Simulation summary

| Compound | Symmetry | Case | Theory | Result |
|---|---|---|---|---|
| TiNbSe4 | P2/m | - | r2SCAN+D4 | shear modulus 26 GPa; Young's modulus 63 GPa |
| Rh5Cu | P4/mmm | (103) surface | r2SCAN | work function 5.09 eV |
| sodium digermanate | P21/c | - | evGW0 from r2SCAN | least direct gap by evGW0 6.81 eV |
| Mg2Zr3Sb3 | P63/mcm | - | HSE06 | theoretical band gap 0.00 eV |
| AgHg3 | Cmcm | - | revTPSS | theoretical band gap 0.00 eV |
| TaMoTe4 | Pmma | - | r2SCAN+D4 | formation energy -0.35 eV/atom |
| TlCd2InO2(OH)4F2 | P1 | - | HSE06+D3 | volume 10.9 Å³/atom |
| V4RuAu2 | I4/mmm | - | r2SCAN | volume 14.6 Å³/atom |
| Ba6La3Cu6Ta3O25 | Pmm2 | - | r2SCAN | volume 13.3 Å³/atom |
| Y2Ge3Te6 | C2/m | - | derived from HSE06, and from the study of doping limits (r2SCAN+rVV10, against HSE06's band edges) | span between the two doping limits -0.30 eV |
| KCa5Sb3 | P4/nmm | - | r2SCAN+rVV10 | bulk modulus 30 GPa |
| Hg2ZnBeS4 | I-4 | - | HSE06 | theoretical least direct gap 2.07 eV; theoretical band gap with spin-orbit coupling 2.06 eV |